Simulation summary

Within r²SCAN+rVV10, Rb2CeSb2O6 (C2/m, no. 12) is found to have a volume of 21.7 Å³/atom.